DFT results

the aqueous half-reaction [MoF2(OH)2(H2O)2] + H⁺ + e⁻ ⇌ [MoF2(OH)(H2O)3] was studied in PBE0-D3(BJ)/SMD//B3LYP-D4 with no outer waters (remark: the same calculation in ωB97M-V/SMD missed its lab check; the method's mean absolute error on like measurements is 0.38 V), where its standard electrode potential relative to the standard hydrogen electrode (SHE) equals -0.28 V.
Within ωB97M-V/SMD//B3LYP-D4 with no outer waters and a literature proton hydration energy, the aqueous half-reaction [Cu(C3H5NO2S)(H2O)3] + e⁻ ⇌ [Cu(C3H5NO2S)(H2O)]⁻ + 2 H2O (ligand, in any protonation state: L-cysteinate) (remark: this method missed its lab check; the method's mean absolute error on like measurements is 0.49 V) is found to have a standard electrode potential relative to the standard hydrogen electrode (SHE) of 0.13 V.
Within r2SCAN-D4/SMD//B3LYP-D4 with no outer waters, the cathodic reaction of [SbCl₂(OH)₄]⁻ with 2 H⁺ and 2 e⁻ to give [SbCl₂(OH)₂]⁻ and 2 H₂O in aqueous media (remark: the same calculation in ωB97M-V/SMD missed its lab check; the method's mean absolute error on like measurements is 0.26 V) is found to have a standard electrode potential relative to the standard hydrogen electrode (SHE) of 0.64 V.
Within PBE0-D3(BJ)/SMD//B3LYP-D4 with 12 explicit outer waters, the aqueous half-reaction [MoO(OH)2(H2O)3]⁺ + e⁻ ⇌ [Mo(OH)4(H2O)2] (remark: the method's mean absolute error on like measurements is 0.19 V) is found to have a standard electrode potential relative to the standard hydrogen electrode (SHE) of -0.38 V.